DFT results

HSE06 ΔSCF on r2SCAN geometries predicts that a pair made of sulfur on the oxygen site and hydrogen at an interstitial site in monoclinic HfO2 (P2_1/c) (charge +3, on the O site with 3 Hf at 2.04 to 2.14 Å, atom: S with 1 O at 1.70 Å and 4 Hf at 2.50 to 3.23 Å, part of the defect) (remark: such values missed their lab check, which had only other elements) has a S 2p BE shift referenced to the sulfur-on-oxygen defect with charge 0 of 3.63 eV.
r2SCAN ΔSCF predicts that a sulfur vacancy defect in cubic ZnS (charge +2, atom: S with 4 Zn at 2.25 to 2.38 Å, 3.8 Å from the defect) (remark: such values missed their lab check, which had only other elements) has an EB(S 2p) − EB(S 2p, perfect crystal) of 0.88 eV, a S 2p BE shift due to initial-state effects, relative to the perfect lattice of 0.88 eV and a final-state term of the S 2p CLS (referenced to the defect-free bulk) of 0.00 eV.
PBEsol ΔSCF on r2SCAN geometries predicts that Pt on Si's site next to S on Si's site in diamond cubic Si (Fd-3m) (charge -2, atom: S with 2 Si at 2.10 to 2.11 Å, part of the defect) (remark: such values missed their lab check, which had only other elements; one k-point can split like atoms by about 0.3 eV; less sure, as charge may have moved towards the hole) has a S 2p BE shift referenced to the sulfur-on-silicon defect with charge 0 of -1.66 eV.